DFT results

Cd4SSe2Te [Cmmm] was studied in DFT-PBEsol (remark: doubtful), where its mass density equals 6.998 g/cc.
Within DFT (r2SCAN), Mn₅Fe [P6̄2m, hexagonal] is found to have a mass density of 8.877 g/cc, a nearest-neighbor distance averaged over all atoms of 2.426 Å, a lattice parameter a of 4.255 Å, a lattice parameter c of 3.942 Å and a ⟨d⟩ from the Fe site to its 12 NNs of 2.441 Å.
Within DFT-PBEsol, ZrGeO₄ [C222₁, orthorhombic] is found to have a mass density of 2.463 g/cc, a nearest-neighbor distance averaged over all atoms of 1.774 Å, a lattice parameter a of 8.501 Å, a cell length b of 8.501 Å, a lattice parameter c of 8.504 Å and a ⟨d⟩ from the Zr site to its 4 NNs of 1.940 Å.
In experiments on unstrained HgS (black, cubic, F-43m), the density is 7.7 g/cm³ (298 K). Within DFT (r2SCAN), beta-HgS [F4̄3m, cubic] (uniaxial [001] strain of +1%) is found to have a mass density of 7.408 g/cc, a nearest-neighbor distance averaged over all atoms of 2.568 Å, a shortest Hg–neighbor distance in the first coordination shell of 2.568 Å, a maximum first-shell bond length around mercury of 2.568 Å and an average transverse strain of -0.441 %.
Experimentally, TiRh3 (Pm-3m) has a density of 10.51 g/cm³ and a = 3.823 Å (73 to 80 at% Rh, annealed 1500 C). TiRh₃ [Pm3̄m, cubic] was studied in DFT (r2SCAN), where its mass density equals 10.62 g/cc, its nearest-neighbor distance averaged over all atoms equals 2.701 Å, its lattice parameter a equals 3.820 Å and its ⟨d⟩ from the Rh site to its 12 NNs equals 2.701 Å.
Within DFT-PBEsol, GaAlN₂ [P3m1, trigonal] is found to have a mass density of 4.741 g/cc, a nearest-neighbor distance averaged over all atoms of 1.909 Å, a lattice parameter a of 3.146 Å, a lattice parameter c of 5.096 Å and a ⟨d⟩ from the N site to its 4 NNs of 1.922 Å.
Within r²SCAN+D3(BJ), La₂I₅Br [Amm2, orthorhombic] is found to have a mass density of 5.353 g/cc, a nearest-neighbor distance averaged over all atoms of 3.191 Å, a lattice parameter a of 10.04 Å, a cell length b of 4.388 Å, a lattice parameter c of 13.97 Å and an I–neighbour distance averaged over the 2 closest atoms of 3.280 Å.
Within DFT (r2SCAN), InGa₂AlSb₂As₂ [Amm2, orthorhombic] is found to have a mass density of 5.135 g/cc, a nearest-neighbor distance averaged over all atoms of 2.554 Å, a lattice parameter a of 4.261 Å, a cell length b of 8.490 Å, a lattice parameter c of 12.06 Å and a Sb–neighbour distance averaged over the 4 closest atoms of 2.669 Å.